Calculated properties

ZnGeN2 in R-3m, +2.4% biaxial strain in the (0001) plane, other dimensions held
functional: PBEsol
harmonic mean of the directional hole effective masses: 0.639 m_0
E$_{strain}$: 16.98 meV atom⁻¹
mean biaxial stress (tension positive): 12.17 GPa

rock-salt SrSe in No. 225, -2.4% [110] uniaxial strain
functional: PBEsol
harmonic mean of the directional hole effective masses: 0.398 m_0
polycrystalline shear modulus in the Voigt-Reuss-Hill approximation: 29.83 GPa
Young's modulus E in the Hill approximation: 74.05 GPa
E$_{strain}$: 3.525 meV atom⁻¹
uniaxial stress σ (positive in tension): -1.549 GPa

rock-salt BaS, (111) in-plane biaxial strain of +1.5%, no out-of-plane cell relaxation
functional: GLLB-SC
harmonic mean of the directional hole effective masses: 0.717 m_0

BaCO$_3$ in No. 160, +4.5% [0001] uniaxial strain, lateral dimensions fixed
functional: PBEsol
remark: doubtful
harmonic mean of the directional hole effective masses: 2.460 m_0

fluorite-type BaCl$_2$, at 2 GPa
functional: LDA
harmonic mean of the directional hole effective masses: 1.001 m_0

hexagonal La2O2S in P-3m1, +2.4% biaxial strain in the (0001) plane, other dimensions held
functional: LDA
harmonic mean of the directional hole effective masses: 1.679 m_0

CuPt-ordered GaAlAs$_2$
functional: r2SCAN
harmonic mean of the directional hole effective masses: 0.180 m_0

MgO in No. 225, -3.6% (111) biaxial strain
functional: LAK
harmonic mean of the directional hole effective masses: 0.918 m_0
E$_{strain}$: 36.14 meV atom⁻¹
mean biaxial stress (tension positive): -18.05 GPa